When a neutral Sc monovacancy (VSc) (3-fold site) in Sc3C2 [#164] (35-atom supercell, C-rich conditions) is calculated with rMS-RPBEl (remark: doubtful: it includes the strain energy of another functional's geometry), the defect formation enthalpy ΔHf is 4.2 eV. When neutral H in an interstitial position (H_i) in SnCdS2 [#123] (vs. pure elements, 32 atoms/cell) is calculated with BEEF-vdW (remark: doubtful: it includes the strain energy of another functional's geometry), the defect formation enthalpy ΔHf is 1.8 eV. When neutral Ar in an interstitial position (Ar_i) in In2NaKI4 [#10] (vs. pure elements, 32 atoms/cell) is calculated with r2SCAN, the defect formation enthalpy ΔHf is 0.7 eV. We ran HSE06 on a neutral native W interstitial (W_i) in SnTi2WS8 [#12] (vs. pure elements, 36 atoms/cell) (remark: doubtful: it includes the strain energy of another functional's geometry) and found that its defect formation enthalpy ΔHf is 0.7 eV. When neutral H in an interstitial position (H_i) in CdCu4Yb [#216] (vs. pure elements, 24 atoms/cell) is calculated with SevenNet-l3i5 (machine-learned potential), the defect formation enthalpy ΔHf is 0.2 eV. We ran TM on a neutral S monovacancy (VS) in PdGeS [#29] (vs. pure elements, 24 atoms/cell) (remark: doubtful: it includes the strain energy of another functional's geometry) and found that its defect formation enthalpy ΔHf is 2.6 eV. We ran PBEsol on a neutral H interstitial in La2Zn3MnGe4 [P-4m2] (30-atom cell, from the pure elements) and found that its defect formation enthalpy ΔHf is 0.0 eV. We ran PBEsol on a neutral Pd monovacancy (v_Pd) in Ni6PdV [#123] (vs. pure elements, 32 atoms/cell) and found that its defect formation enthalpy ΔHf is 1.5 eV. When a neutral Nb monovacancy (VNb) in WNbS3Se [#6] (vs. pure elements, 36 atoms/cell) is calculated with r2SCAN+D3(BJ)+SOC (remark: doubtful: it includes the strain energy of another functional's geometry), the defect formation enthalpy ΔHf is 6.9 eV. We ran PET-MAD-S 1.6 (machine-learned potential) on a neutral native Y interstitial (Y_i) in GaYLa2N [#123] (vs. pure elements, 30 atoms/cell) (remark: doubtful: the cell's symmetry or starting geometry may have kept it from a lower structure) and found that its defect formation enthalpy ΔHf is 3.2 eV. When a neutral Y antisite on the Ba site (YBa) in HfYBa2O6 [#225] (vs. pure elements, 40 atoms/cell) is calculated with HSE06 (remark: doubtful: it includes the strain energy of another functional's geometry), the defect formation enthalpy ΔHf is -1.9 eV. When a neutral Cu monovacancy (VCu) (site 3 of 4) in Cu9Pd2Pt [#123] (vs. pure elements, 48 atoms/cell) is calculated with PBEsol, the defect formation enthalpy ΔHf is 1.4 eV. When a neutral Be antisite on the Zn site (BeZn) in Zn2BeMgO4 [#121] (vs. pure elements, 40 atoms/cell) is calculated with PBEsol, the defect formation enthalpy ΔHf is -2.2 eV. When a neutral In antisite on the Rh site (InRh) in In3Rh2La3 [#157] (vs. pure elements, 24 atoms/cell) is calculated with PBEsol, the defect formation enthalpy ΔHf is 0.7 eV. When a neutral Ru monovacancy (VRu) in RuNb3 [#123] (32-atom supercell, Ru-rich conditions) is calculated with optB88-vdW (remark: doubtful: it includes the strain energy of another functional's geometry), the defect formation enthalpy ΔHf is 3.1 eV. We ran rev-vdW-DF2 on a neutral B interstitial in Pd5In [R32] (24-atom cell, Pd-rich) (remark: doubtful: it includes the strain energy of another functional's geometry) and found that its defect formation enthalpy ΔHf is 0.2 eV. When a neutral Se monovacancy (VSe) (site 3 of 4) in Ge7S3Se4 [#8] (vs. pure elements, 42 atoms/cell) is calculated with HSE06 (remark: doubtful: it includes the strain energy of another functional's geometry), the defect formation enthalpy ΔHf is 2.4 eV. When a neutral O monovacancy (VO) in Al2Ti6O [#225] (vs. pure elements, 36 atoms/cell) is calculated with HSE06 (remark: doubtful: it includes the strain energy of another functional's geometry), the defect formation enthalpy ΔHf is 6.1 eV. When a neutral Ni monovacancy (v_Ni) (next to 1 Si and 7 V) in Ni2CoV3Si3 [#156] (vs. pure elements, 36 atoms/cell) is calculated with r2SCAN, the defect formation enthalpy ΔHf is 0.0 eV. We ran PET-MAD-S 1.6 (machine-learned potential) on a neutral native F interstitial (F_i) in TcRb2F6 [#164] (vs. pure elements, 27 atoms/cell) and found that its defect formation enthalpy ΔHf is -1.9 eV. When a neutral Te antisite on the Hg site (TeHg) (next to 2 Se and 2 Te) in Zn4Hg2SeTe5 [#8] (vs. pure elements, 36 atoms/cell) is calculated with r2SCAN, the defect formation enthalpy ΔHf is 1.7 eV. When a neutral Ba monovacancy (VBa) in Ga4AgAu3Ba2 [#115] (vs. pure elements, 30 atoms/cell) is calculated with PBEsol, the defect formation enthalpy ΔHf is 3.3 eV. We ran r2SCAN+SOC on a neutral Si monovacancy (v_Si) (next to 8 Mo, 1 Ta and 1 V) in Mo8VTaSi6 [#5] (vs. pure elements, 32 atoms/cell) and found that its defect formation enthalpy ΔHf is 3.2 eV. When a neutral Au antisite on the Mg site (AuMg) in Au3Mg2Ca3 [#193] (vs. pure elements, 32 atoms/cell) is calculated with PBEsol, the defect formation enthalpy ΔHf is -0.2 eV.